{"compound": "ordered Ta0.25Nb0.75As0.5P0.5", "space_group": "Cm, No. 8", "system": "-2.4% uniaxial strain along [010]", "method": "DFT (PBE)", "strain energy [meV atom⁻¹]": 6.455, "longitudinal stress in uniaxial tension (+) or compression (−) [GPa]": -5.186}
{"compound": "Mo3ReS8", "space_group": "P-6m2, No. 187", "system": "-3.6% biaxial strain in the (0001) plane", "method": "rev-vdW-DF2", "D(E) averaged from about 0.4 eV below to about 0.4 eV above E_F [states/eV per atom]": 0.213}
{"compound": "WSiO4", "space_group": "P-421m", "method": "HSE06@PBE", "calculated band-gap energy [eV]": 0.97}
{"compound": "HfSeS", "space_group": "P-3m1", "method": "PBE+D3(BJ)", "cell volume per atom [Å³/atom]": 23.0}
{"compound": "ordered Hf0.25Zr0.75N", "space_group": "Pm-3m, No. 221", "method": "MACE-MPA-0 (machine-learned potential)", "remark": "without LO-TO splitting", "highest-frequency Γ mode without LO–TO splitting [1/cm]": 452}
{"compound": "ordered W0.25Mo0.75O3", "system": "2D form, -2% biaxial strain in its plane", "method": "DFT-LDA", "reciprocal of the direction-averaged inverse hole effective mass [mₑ]": 1.163}
{"compound": "InI (indium(I) iodide)", "system": "2D form, +1% uniaxial strain in its plane, at right angles to a shortest lattice vector", "method": "DFT (PBE)", "⟨d_NN⟩ [Å]": 3.237, "vertical distance between the top and bottom atoms [Å]": 3.435, "shortest bond length from In to its first coordination sphere [Å]": 3.237, "longest In bond length in the first coordination shell [Å]": 3.505, "in-plane transverse strain [%]": -0.666}
{"compound": "SrTi2HfO6", "space_group": "R32, No. 155", "method": "SevenNet-l3i5 (machine-learned potential)", "cell volume per atom [Å³/atom]": 11.8}